Simulation summary

compound	symmetry	method	remark	energy of mixing ΔE_mix (reference states: HfRhGe and HfRhSi, both in space group P-62m) [meV atom⁻¹]
hexagonal Hf₃Rh₃Si₂Ge	P-6, no. 174	MACE-MPA-0 (machine-learned potential)	doubtful: the cell and its end members may not have kept one structure	-4.990